TaN in P-6m2, #187, isolated 3.05 nm thick (10-10) slab, thickness: 24 atomic layers, faces: nonequivalent, top termination: Ta, T: 300 K, current direction: [0001], projection: atomic spheres by DFT-r2SCAN -> proportion of the total ballistic conductance G_bal in atomic plane 19 from the top (a plane of tantalum) 2.2 %, proportion of the total ballistic conductance G_bal in atomic plane 20 from the top (a plane of nitrogen) 0.8 %, proportion of the total ballistic conductance G_bal in atomic plane 21 from the top (a plane of tantalum) 8.4 %, proportion of the total ballistic conductance G_bal in atomic plane 22 from the top (a plane of nitrogen) 0.7 %, proportion of the total ballistic conductance G_bal in atomic plane 23 from the top (a plane of tantalum) 8.3 %, proportion of the total ballistic conductance G_bal in atomic plane 24 from the top (a plane of nitrogen) 5.7 %
CoSi in P213, free-standing 0.76 nm thick (111) film, 12 atomic layers, unlike faces with the top one Co-terminated and cut 0.71 Å above the next Si layer, with 3 F atoms/nm² adsorbed in an ordered layer on the top face, 300 K, current along [10-1], by projection on atomic spheres by DFT-r2SCAN (remark: magnetic here, unlike the bulk, perhaps spuriously; functionals differ widely on its moments) -> proportion of the total ballistic conductance G_bal in atomic plane 12 from the top (a plane of silicon) 1.6 %
NbAs in I41md, #109, isolated 2.95 nm thick (001) slab, asymmetric slab of 20 atomic layers, Nb-terminated top surface with an ordered O adlayer at 8.3 atoms/nm², T = 300 K, transport along the lower-conductance in-plane <100> direction, projected onto atomic spheres by DFT-r2SCAN -> fraction of the ballistic conductance carried by the adsorbed O atoms 1.5 %, proportion of the total ballistic conductance G_bal in atomic plane 1 from the top (a plane of niobium) 32.9 %, proportion of the total ballistic conductance G_bal in atomic plane 2 from the top (a plane of arsenic) 1.5 %, proportion of the total ballistic conductance G_bal in atomic plane 3 from the top (a plane of niobium) 6.5 %, proportion of the total ballistic conductance G_bal in atomic plane 4 from the top (a plane of arsenic) 0.7 %, proportion of the total ballistic conductance G_bal in atomic plane 5 from the top (a plane of niobium) 4.2 %
Os in P63/mmc, #194, isolated 1.08 nm thick (0001) slab, 5-layer slab at 300 K, current in the [11-20] direction, from site projections within atomic spheres by DFT-r2SCAN -> G_layer/G_total (ballistic, layer 4 from the top) 16.6 %, G_layer/G_total (ballistic, layer 5 from the top) 25.1 %
Cu2Al3 in P-3m1, free-standing 1.14 nm thick (10-10) film, 10 atomic layers, both faces Al-terminated, 300 K, current along [1-210], by projection on atomic spheres by DFT-r2SCAN -> proportion of the total ballistic conductance G_bal in atomic plane 1 from the top (a plane of aluminum) 7.6 %, fraction of the ballistic conductance carried by layer 2 from the top (Al/Cu) 15.0 %, fraction of the ballistic conductance carried by layer 3 from the top (Al/Cu) 12.7 %, proportion of the total ballistic conductance G_bal in atomic plane 4 from the top (a plane of aluminum) 3.6 %, fraction of the ballistic conductance carried by layer 5 from the top (Al/Cu) 11.1 %
PtAl2 in Fm-3m, free-standing 1.14 nm diameter [110] nanowire, 25 atoms per repeat, as Al16Pt9, 300 K, current along the wire, by projection on atomic spheres by DFT-r2SCAN -> fraction of the ballistic conductance carried by undercoordinated atoms 81.0 %
Nb in Im-3m, free-standing 0.7 nm thick (110) film, 3 atomic layers, with 6.4 H atoms/nm² adsorbed in an ordered layer on the top face, 300 K, current along [1-1-1], by projection on atomic spheres by DFT-r2SCAN -> fraction of the ballistic conductance carried by the adsorbed H atoms 0.2 %, G_layer/G_total (ballistic, layer 1 from the top) 36.7 %, G_layer/G_total (ballistic, layer 2 from the top) 22.7 %, G_layer/G_total (ballistic, layer 3 from the top) 40.4 %